Calculated properties

r²SCAN+D3(BJ)-ATM gives the neutral point defect V_Ag (site 1 of 2) in Zn3Ag4 (space group I4/mmm) (35-atom cell, Zn-rich) a formation enthalpy of 0.56 eV.